DFT results

HSE06 predicts that interstitial H near the SiO2/Si0.75Ge0.25(110) interface, with the Si0.75Ge0.25 strained to Si (Si0.75Ge0.25 side of interface 2 at 9.4 Å, 1 Ge + 1 Si bonded (q = +1) and 1 Si bonded (q = -1)) (remark: one site in one model; shallow levels aren't counted; includes a wider rearrangement of the stack; its depth differs with its charge) has a preferred charge state in the p-type limit (Fermi level at the Si0.75Ge0.25 VBM) of 1 e and a lowest-energy charge state with the Fermi level at the Si0.75Ge0.25 CBM of -1 e. TASK gives Ni on Si's site near the interface of pseudomorphic Si0.75Ge0.25 on Si(001) (2.1 Å into the Si0.75Ge0.25 from interface 1, at a site bonded to 4 Si) (remark: one site in one model; shallow levels aren't counted) a preferred charge state in the p-type limit (Fermi level at the Si0.75Ge0.25 VBM) of 0.00 e and a lowest-energy charge state with the Fermi level at the Si0.75Ge0.25 CBM of -2 e.